DFT results

With LDA, we obtain for a (110)-oriented surface of LaCu2SnSb (P4/nmm, no. 129) (8.8 Å film) (remark: doubtful: it includes the strain energy of another functional's geometry) a surface formation energy of 1.05 J m-2.
Calculations on a (001)-oriented surface of ordered Ga0.5Al0.5P (P2_1/m, no. 11) (6.4 Å film) with GAM (remark: doubtful: it includes the strain energy of another functional's geometry) yield a surface formation energy of 0.44 J m-2.